## clean InAs(001) beta2(2x4), reaction H2O(g) → OH* + H* (dissociative adsorption) at the two atoms of one dimer (bare As and bare As), for a top dimer in a 2.96 nm² periodic cell
rev-vdW-DF2//r²SCAN+rVV10 results
remark: r2SCAN+rVV10 missed its lab check on barriers; a higher saddle may lie on the way
transition state energy with respect to the isolated reactants: 1.71 eV
backward reaction barrier: 0.63 eV

## amorphous GeSe2, reaction Ge-Se + H2O → Ge-OH + H-Se of one molecule with one Ge-Se bond, at one 2.4 Å bond picked for a low product, with the attacked Ge bonded to 4 Se, and the leaving Se to 1 Se and 1 Ge at an angle of 108° to the bond
r²SCAN on r²SCAN+rVV10 geometries results
remark: barely checked against measurements; a learned potential made the glass; probably about 0.2 eV too low, to judge by coupled cluster on molecules; a higher saddle may lie on the way
reaction barrier measured from the free molecule and the empty glass: 0.97 eV
barrier height from the molecule's lowest-energy configuration adjacent to the bond: 0.99 eV

## (2×1) Si(100) with Cl on every dimer atom, one each, etch step (*Si)2(*SiCl)SiCl + Br(g) → Si-Br-Si, with the radical bridging the two atoms whose bond has parted (Br• breaking the Si-Si dimer bond), surface unit cell of 1.18 nm²
HSE06-D3(BJ)//r²SCAN+rVV10 results
remark: this method missed its lab check on barriers; a barrierless path may exist; other bonds change too; semilocal DFT tends to lower or remove radicals' barriers; the path was followed in a higher electronic state; the saddle covers only part of the step; without the halogen atom's spin-orbit coupling
TS energy relative to separated reactants: 0.02 eV

## amorphous phosphosilicate with a 1:8 phosphorus-to-silicon atom ratio (represented by Si32P4O74), reaction P=O + HCl → P(Cl)-OH of one molecule with one P=O bond, at a 1.45 Å bond chosen as representative, where the P under attack has four O neighbors at 1.45, 1.57, 1.58 and 1.58 Å and the O of the double bond is bonded to 1 P
r²SCAN+rVV10 results
remark: barely checked against measurements; the glass is a bond-switching model; probably about 0.2 eV too low, to judge by coupled cluster on molecules
reaction barrier measured from the free molecule and the empty glass: 1.42 eV
barrier height from the molecule's lowest-energy configuration adjacent to the bond: 1.63 eV

## SiOCN glass (H atomic fraction 11%, model stoichiometry Si40O40N18C10H14), reaction Si-O + HBr → Si-Br + H-O of one molecule with one Si-O bond, for one representative 1.62 Å Si–O bond, attacked Si coordinated by 3 O and 1 N, leaving O by 2 Si, Si–O–Si angle 120°
PBE0-D3(BJ) on r²SCAN+rVV10 geometries results
remark: barely checked against measurements; the glass is a bond-switching model; probably about 0.2 eV too low, to judge by coupled cluster on molecules; the highest of 2 saddles; the attacked bond doesn't fully break; the search may have missed a lower form
reaction barrier measured from the free molecule and the empty glass: 2.31 eV
barrier height from the molecule's lowest-energy configuration adjacent to the bond: 2.81 eV

## GeSe in the amorphous state, reaction Ge-Ge + CH3OH → Ge-OCH3 + H-Ge of one molecule with one Ge-Ge bond, scission of a representative 2.47 Å Ge–Ge bond, attacked end attached to 2 Se and 2 Ge, leaving end to 2 Se and 2 Ge at 91°, 102° and 151° relative to the scissile bond
r²SCAN on r²SCAN+rVV10 geometries results
remark: barely checked against measurements; a learned potential made the glass; probably about 0.2 eV too low, to judge by coupled cluster on molecules
reaction barrier measured from the free molecule and the empty glass: 2.39 eV
barrier height from the molecule's lowest-energy configuration adjacent to the bond: 2.73 eV

## hydrogenated amorphous silicon carbide (a-SiC:H, 42 at.% H, Si40C44H60 cell), reaction Si-H + H2S → Si-SH + H2 of one molecule with one Si-H bond, lowest among the bonds of this kind examined
r²SCAN on r²SCAN+rVV10 geometries results
remark: barely checked against measurements; the glass is a bond-switching model; probably about 0.2 eV too low, to judge by coupled cluster on molecules
reaction barrier measured from the free molecule and the empty glass: 1.82 eV

## diamond(111), with one H on each top C atom, etch step (*C)3CH + NF2(g) → (*C)3C• + NHF2(g) (NF2• taking H), 0.88 nm² cell
r²SCAN+rVV10 results
remark: this method missed its lab check on barriers; semilocal DFT tends to lower or remove radicals' barriers
barrier height relative to the separated reactants: 0.73 eV
reverse barrier height measured from the adsorbed product state: 0.05 eV